Calculated properties

## YTlSeTe [#187], (11-20)-oriented surface, 4.2 Å thick film
HSEsol results
CBM depth below vacuum: 3.02 eV

## La2ZnPtO6 [P21/c], (010) surface, 8.6 Å film
DFT-r2SCAN results
CBM depth below vacuum: 4.66 eV

## TiSnS3Se, neutral Sn on the Ti site (next to 4 S and 2 Se) in a sheet, 36 atoms per supercell
DFT-r2SCAN results
remark: doubtful
CBM depth below vacuum: 5.64 eV

## Cs2MoOF5, (100)-oriented slab, ~10 Å thick ({110} of the parent cubic lattice), outermost F replaced by Br
DFT-PBEsol results
CBM depth below vacuum: 4.31 eV

## Mn4CuO8 [#12], (100)-oriented surface, 7.6 Å thick film
DFT-r2SCAN results
CBM depth below vacuum: 4.33 eV

## Ba2Fe2OSe2F2 [I4/mmm], (100) surface, 4.1 Å film
DFT-HSE06 results
CBM depth below vacuum: 3.14 eV

## RbGaPH [#156], (11-20)-oriented surface, 3.9 Å thick film
r2SCAN+D3(BJ) results
CBM depth below vacuum: 1.24 eV

## Pb4Se3Te [#123], (110)-oriented surface, 9.3 Å thick film
DFT-PBEsol results
CBM depth below vacuum: 3.93 eV